DFT results

## adsorbate-free Pt(111), surface Pt atom (bonded to 9 Pt, and to Ga of the adsorbate; level with the adsorbate-free surface's top heavy atom; one of 3 alike) beside reacted GaEt3 (split into C2H5Ga (on Pt) and 2 × C2H5 (on Pt)), adsorption density 0.94 nm⁻²
r2SCAN+rVV10 results
remark: other products may be lower
minimum Pt–Pt bond length: 2.74 Å
longest Pt–Pt bond length: 2.86 Å
surface–adsorbate Pt–Ga bond length: 2.48 Å